Computed values

r2SCAN molecular dynamics gives the recoil ejection of AlBr2 from the surface of initially bare Al(110), then modified (added Br: 8.9 per nm²) (kick along the outward normal to the group AlBr2 as a whole, which has 2 Al-Br bonds to the surface and whose Al lies 1.16 Å below the highest atom, 0.90 nm² cell at 0 K) (remark: not checked against measurements) an estimated residual outward kinetic energy of AlBr3 after escape, for a recoil energy of 2.983 eV of 0.01 eV and an estimated residual outward kinetic energy of AlBr3 after escape, for a recoil energy of 4.247 eV of 1.38 eV.